ZnSnGe2Cl8 (space group P-1); r2SCAN+rVV10; exfoliation energy: 15.3 meV/Å²; exfoliation energy: 58 meV/atom; layer ionisation energy: 6.47 eV; layer electron affinity: 3.05 eV
KLiPbS2 (space group C2/m); r2SCAN+rVV10; exfoliation energy: 17.1 meV/Å²; exfoliation energy: 61 meV/atom; exfoliation energy from a better stacking: 17.6 meV/Å²